Simulation summary

Hf<sub>2</sub>ZrTaN [P4/mmm]; r²SCAN; shear modulus: 98.1 GPa; Young's modulus: 247 GPa; Poisson ratio: 0.26; density: 12.1 g/cm³; hydrostatic bulk modulus: 171 GPa; universal anisotropy index: 0.22
Mg<sub>2</sub>MnTaN<sub>4</sub> [P2/m]; r²SCAN; mean Bader charge (Mg): 1.72 e; mean Bader charge (Mn): 1.55 e; mean Bader charge (Ta): 2.56 e; mean Bader charge (N): -1.89 e